{"formula": "Al(CH3CH(CH2)CH3)3 adsorbed on Al-terminated θ-CuAl2(001) precovered with 5.5 I per nm²", "case": "1.83 nm² cell", "xc": "RPBE//rev-vdW-DF2", "remark": "the same calculation in rev-vdW-DF2 missed its lab check on clean surfaces; it may split as it lands; the search may have missed a lower arrangement of the layer", "adsorbate binding energy (negative = attractive) [eV]": 0.66}
{"formula": "PH₃/H:4H-SiC(0001̄), with each top-layer C bonded to a single H", "case": "coverage 1.02 per nm², intact", "xc": "RPBE-D3//r2SCAN+rVV10", "remark": "not checked against measurements", "electronic adsorption energy ΔE_ads, exothermic negative [eV]": -0.19}
{"formula": "SiH4 adsorbed on Ru(10-15) precovered with 8.9 O per nm²", "case": "1.35 nm² cell", "xc": "rev-vdW-DF2", "remark": "this method missed its lab check on clean surfaces; the layer rearranges into a higher form than its reference, and a lower one may exist; it may split as it lands; the search may have missed a lower arrangement of the layer", "adsorbate binding energy (negative = attractive) [eV]": -1.26}
{"formula": "HI on Si-terminated NbSi₂(101̄2) with 9.8 preadsorbed Si atoms per nm²", "case": "1.53 nm² cell", "xc": "optB88-vdW//rev-vdW-DF2", "remark": "the same calculation in rev-vdW-DF2 missed its lab check on clean surfaces; an adsorbed state may be short-lived", "adsorbate binding energy (negative = attractive) [eV]": -0.39}
{"formula": "SiHCl3 adsorbed on Si-terminated tetragonal MoSi2(112) precovered with 8.1 Cl per nm²", "case": "1.24 nm² cell", "xc": "RPBE//rev-vdW-DF2", "remark": "the same calculation in rev-vdW-DF2 missed its lab check on clean surfaces; the surface itself rearranges; the layer has a lower arrangement that the search missed; may include a further rebuilding of the surface", "adsorbate binding energy (negative = attractive) [eV]": 0.29, "shift in adsorption energy vs. the clean surface (positive if weaker) [eV]": 0.06}
{"formula": "AlH(CH₃)₂ adsorbate on gamma-TiAl(110) (Al termination) precovered with I at 7.3 nm⁻²", "case": "1.37 nm² cell", "xc": "rev-vdW-DF2", "remark": "this method missed its lab check on clean surfaces; the surface itself rearranges; the layer rearranges into a lower form than its reference; an adsorbed state may be short-lived; the layer has a lower arrangement that the search missed; the search may have missed a lower arrangement of the layer; may include a further rebuilding of the surface", "adsorbate binding energy (negative = attractive) [eV]": -1.07}
{"formula": "Rh(acac)(cod) adsorbed on Rh(111) precovered with 5.7 CO per nm²", "case": "1.57 nm² cell, acac: acetylacetonate, cod: 1,5-cyclooctadiene", "xc": "rev-vdW-DF2", "remark": "this method missed its lab check on clean surfaces", "adsorbate binding energy (negative = attractive) [eV]": -2.85, "shift in adsorption energy vs. the clean surface (positive if weaker) [eV]": -0.17}
{"formula": "BCl₃ adsorption on clean P4_2/mnm GeO₂(110)", "case": "coverage 0.93 per nm², intact", "xc": "RPBE-D3//r2SCAN+rVV10", "remark": "not checked against measurements; depends on the slab's thickness; at best metastable, as a reacted form is lower in r2SCAN+rVV10", "electronic adsorption energy ΔE_ads, exothermic negative [eV]": -0.47}
{"formula": "HCN on Si-terminated TaSi₂(101̄2) with 7.9 preadsorbed Si atoms per nm²", "case": "1.53 nm² cell", "xc": "optB88-vdW//rev-vdW-DF2", "remark": "the same calculation in rev-vdW-DF2 missed its lab check on clean surfaces", "adsorbate binding energy (negative = attractive) [eV]": -1.47, "shift in adsorption energy vs. the clean surface (positive if weaker) [eV]": 0.56}
{"formula": "hexafluorobutadiene adsorbed on GaN(0001), with NH2 on three in four of the top Ga atoms and NH3 on the rest", "case": "coverage 0.95 per nm², intact", "xc": "r2SCAN+rVV10", "remark": "not checked against measurements; the slab has an unscreened polarization field; at best metastable, as a reacted form is lower in r2SCAN+rVV10", "electronic adsorption energy ΔE_ads, exothermic negative [eV]": -0.52}
{"formula": "C5H5N adsorbed on bare ZrN(100)", "case": "coverage 0.73 per nm², intact", "xc": "vdW-DF2", "remark": "the same calculation in r2SCAN+rVV10 missed its lab check", "electronic adsorption energy ΔE_ads, exothermic negative [eV]": -1.48}
{"formula": "c-[C(CHCH₃)CHCHCHCH] adsorbed on Ni₂Al₃(101̄1) with Al termination", "xc": "RPBE//rev-vdW-DF2", "remark": "the same calculation in rev-vdW-DF2 missed its lab check", "adsorbate binding energy (negative = attractive) [eV]": -1.55, "formation energy referenced to gas-phase CH₄ and H₂ [eV]": 7.48}